## ScMnRhPd (F-43m)
DFT-r2SCAN results
formation energy from the elements: -0.8 eV atom⁻¹

## NaSrSb (P-62m)
r²SCAN+rVV10 results
minimum Na–Sb interatomic distance: 3.13 angstrom
minimum Sr–Sb interatomic distance: 3.43 angstrom

## NiAuF (No. 31)
DFT-r2SCAN results
largest local spin moment inside an integration sphere: 1.38 μB
splitting between spin-up and spin-down bands averaged over the top 1 eV of filled states: 0.036 eV
mean spin splitting ⟨ΔE$_s$⟩ of the empty bands (lowest 1 eV): 0.076 eV
maximum spin polarisation of the current: 17 %
E(best non-AM order) − E(best AM order): 16 meV per magnetic atom

## Zr2Pd9Ag (P4/mmm)
DFT-r2SCAN results
σ$_{abs}$/V for a small spherical nanoparticle in water at λ = 400–700 nm: 10 μm²/μm³
σ$_{abs}$/V for a small spherical nanoparticle in water at λ = 700–1350 nm: 4.5 μm²/μm³

## YSc$_4$Mg (No. 123)
DFT-r2SCAN results
σ$_{abs}$/V for a small spherical nanoparticle in water at λ = 400–700 nm: 24 μm²/μm³
σ$_{abs}$/V for a small spherical nanoparticle in water at λ = 700–1350 nm: 6.6 μm²/μm³

## C$_{16}$H$_{14}$O$_2$ (No. 4)
DFT-HSE06 results
theoretical energy gap: 3.9 eV

## Na$_3$Sc$_3$TeS$_8$ (No. 166)
DFT-r2SCAN results
occupation n_3d per Sc atom: 1.6
occupation n_5s per Te atom: 1.9
DOS-weighted average of E − E$_{VBM}$ over occupied Te 5s states: -11.03 eV
occupation n_5p per Te atom: 2.9
occupation n_3p per S atom: 4.9
DOS-weighted average of E − E$_{VBM}$ over occupied S 3p states: -2.36 eV

## ScZr$_2$Ga$_6$ (No. 191)
DFT-r2SCAN results
occupation n_3d per Sc atom: 1.9
occupied Sc 3d band center relative to the Fermi level: -1.78 eV
occupation n_4d per Zr atom: 3.1
occupied Zr 4d band center relative to the Fermi level: -2.04 eV
occupation n_4s per Ga atom: 0.9
occupied Ga 4s band center relative to the Fermi level: -7.86 eV

## CsBi (P21/c)
r²SCAN+rVV10 results
theoretical minimum vertical band gap in the presence of SOC: 0.39 eV

## VRh$_6$Ga$_5$ (No. 65)
DFT-r2SCAN results
average V Bader charge: 1.16 e
average Rh Bader charge: -0.72 e
average Ga Bader charge: 0.63 e

## Pd8AgBi2 (Immm)
DFT-r2SCAN results
occupation n_6p per Bi atom: 3.0
occupied Bi 6p band center relative to the Fermi level: -4.10 eV

## ScMnP (No. 189)
DFT-r2SCAN results
Curie point: 775 K
molecular-field ordering temperature: 1150 K
Weiss temperature: 1150 K
total magnon bandwidth W$_{mag}$: 394 meV